Task: estimate the DFT-PBEsol result for a (10-10) slab of NiAs-type SnCu (film 3.6 angstroms in thickness).
Answer: electron work function 4.35 eV

Task: estimate the DFT (LDA) result for RuPd4AlI2 (I4/mmm) (remark: doubtful: it includes the strain energy of another functional's geometry).
Answer: formation energy -0.40 eV/atom

Q: What does r²SCAN+D3(BJ) give for ZrSnS4 (P2/m)?
A: The cell volume per atom is 23.0 Å³/atom.

Task: estimate the BLYP result for Sr2PtAgAs2 (P-6m2) (remark: doubtful: the average over energy may be far from the value at the Fermi level itself, and can even change the other way).
Answer: N(E) within ~0.4 eV of EF 0.327 states/eV per atom